DFT results

formula	symmetry	case	functional	result
CoNi₂InSb	P6̄m2	neutral Sb vacancy, calculated in a cell of 30 atoms	DFT-PBEsol	average DOS within approximately ±0.4 eV of the Fermi level 0.911 states/eV per atom; spin polarization around the Fermi energy -21.02 %; total spin magnetic moment of the cell 4.971 Bohr magnetons; maximum spin magnetic moment on a single atom 1.667 Bohr magnetons
La₃Rh₂CuIn₃	P31m	-	r2SCAN+rVV10	average DOS within approximately ±0.4 eV of the Fermi level 0.632 states/eV per atom
ZrSn2Se6	R-3	-	r2SCAN+D3(BJ)	average volume per atom 26.5 Å³ per atom
Ca5S4Se	C2/m	(010) surface, 8.0 Å film	DFT-PBEsol	surface energy per unit area 0.95 J/m2
K₂AgCuF₆	I4/mmm	neutral F vacancy, calculated in a cell of 30 atoms	DFT-HSE06	average DOS within approximately ±0.4 eV of the Fermi level 0.234 states/eV per atom
bcc Fe	Im3̄m	substitutional Sb dopant, 1/32 substitution	MACE-MPA-0 (machine-learned potential)	substitution energy 0.63 eV
CoAgCu₄	P4mm	-	r2SCAN+rVV10	average DOS within approximately ±0.4 eV of the Fermi level 0.454 states/eV per atom; spin polarization around the Fermi energy -36.13 %; maximum spin magnetic moment on a single atom 1.919 Bohr magnetons
Co₇Rh	Imm2	-	DFT-r2SCAN	net magnetization 1.68 μ_B/atom
PtAuAg2	C2/m	-	DFT-PBEsol	lowest zone-center optical phonon frequency (negative if imaginary) 75.05 1/cm
Cs2NaMnH6	P-3m1	(11-20) surface, 12.4 Å film	r2SCAN+rVV10	E_vac − E_VBM 1.79 eV
TaMoB	Cmcm	(001) slab, 7.9 Å thick film	DFT-PBEsol	work function Φ 3.96 eV
CdZn3S3Se	P3m1	neutral Zn vacancy (next to 4 S), 32-atom cell, from the pure elements	MACE-MPA-0 (machine-learned potential)	E_form 3.14 eV